[r2SCAN+rVV10] cubic strontium bromide (Pa-3, No. 205): density = 3.94 g/cm³, energy above competing phases = 45 meV/atom, cohesive energy = 4.00 eV/atom; vs expt.: SrBr2 (P4/n): density 4.21 g/cm³, cohesive energy 263.6 kcal/mol
[r2SCAN] AlB2-type MgB2 (P6/mmm), dilute Mn solute: heat of solution of Mn on Mg's site = -0.49 eV, heat of solution of Mn on Mg's site at saturation = 0.51 eV, change of volume by one atom of Mn on Mg's site = -4.7 Å³, binding energy of Mn on Mg's site with a vacancy = -0.09 eV
[r2SCAN] TaSi4N7 (F-43m), (100) surface: surface energy = 1.9 J/m2
[r2SCAN] orthorhombic NaAlP2(0 0 1) surface (P212121, No. 19): ionization energy = 3.1 eV
[the study of a defect in HSE06 (on r2SCAN's structures)] Na2Li8O5 (P4/nmm), Mg on Li's site: defect's acceptor level by HSE06, above the valence-band top = 5.50 eV, defect's deepest level by HSE06, from the nearer band edge = 0.27 eV, dopant donor level below the conduction-band bottom, by HSE06 = 0.27 eV
[r2SCAN] Pd15CuBeBi7 (P1): bulk modulus = 109 GPa
[r2SCAN] rhombohedral MgGeWN4 (R3, No. 146): density = 5.66 g/cm³, energy above competing phases = 109 meV/atom, cohesive energy = 5.23 eV/atom
[r2SCAN] orthorhombic MgCdAs4 (F222, No. 22): density = 4.87 g/cm³, energy above competing phases = 25 meV/atom, cohesive energy = 2.66 eV/atom